Computed values

When the elementary step SiH3I* → SiH3* + I* on the Si termination of C54-TiSi2(111) at 15.4 nm⁻² Si precoverage (cell cross-section 1.36 nm^2) is calculated with harmonic transition-state theory on RPBE//rev-vdW-DF2 (remark: the surface itself rearranges; the layer is metastable; the reactant is unbound in this method, so this means little), the log10 of the forward rate constant in s⁻¹ at 200 °C is 7.6, the log10 of the forward rate constant in s⁻¹ at 300 °C is 8.4 and the log10 of the forward rate constant in s⁻¹ at 400 °C is 8.9.
We ran harmonic transition-state theory on RPBE//rev-vdW-DF2 on the reaction Ru(cymene)(chd)* + O* → Ru(chd)* + cyclo[C(CH(CH3)2)CHCHC(CH3)(O)CHCH]* on Ru(10-15) (chd: 1,3-cyclohexadiene, cymene: p-cymene) (remark: the barrier may be far too high, as the path may not begin at the reactant's lowest pose) and found that its log10 of the forward rate coefficient in s⁻¹ per surface site at 200 °C, for unit coverages of the reactants is -20.8, its log10 of the forward rate coefficient in s⁻¹ per surface site at 300 °C, for unit coverages of the reactants is -14.9, its log10 of the forward rate coefficient in s⁻¹ per surface site at 400 °C, for unit coverages of the reactants is -10.8 and its log10 of the reverse rate coefficient in s⁻¹ per surface site at 300 °C, for unit coverages of the reacting species is -8.2.